Calculated properties

Calculations on thermal HfSi ALD (HfF4 → SiH3Cl) on the Si-terminated (210) face of HfSi (axis convention b < c < a) (doses: 10 Pa for 2 s then 100 Pa for 10 s, with 5 s purges) with a mean-field microkinetic model on rev-vdW-DF2 (worse than guessing on published processes) (remark: this model missed its lab check; some by-products' volatility is assumed; no growth of HfSi; that may be false, as this functional puts deposition too far uphill) yield a net Hf growth per cycle (300 °C) of 0.00 atoms/nm², a net Si growth per cycle (300 °C) of 0.00 atoms/nm², a net Hf growth per cycle (400 °C) of 0.042 atoms/nm² and a net Si growth per cycle (400 °C) of 0.083 atoms/nm².